Ru5Si4 (Pnma), (102) surface
functional: r2SCAN
work function φ: 4.6 eV

Na2C12(BH4) (P3m1, no. 156)
functional: r2SCAN+rVV10
bulk elastic modulus: 114 GPa

PtCa2O4 (Pbam, no. 55)
functional: r2SCAN
calculated direct gap E_g^dir: 1.76 eV

UCa2N3 (C2/m, no. 12), (131) surface plane
functional: r2SCAN
r2SCAN molecular adsorption energy of NH3: -0.60 eV

Sn2Zr5Si (I4/mcm, no. 140)
functional: r2SCAN
ρ: 7.06 g cm⁻³
E_hull (compound itself excluded from the hull): -3 meV/atom
cohesive energy of the solid: 5.68 eV/atom
total DOS at the Fermi energy: 0.63 per eV per atom

SnAuCdAgS4 (I-4, no. 82)
functional: r2SCAN+rVV10
magnetization M: 0.0 μ_B/atom

SnZrSr2O6 (P21/c, no. 14)
functional: r2SCAN
E_form: -3.1 eV/atom

Rb2Cl (P-3m1)
functional: r2SCAN+rVV10
V/N: 52 Å3/atom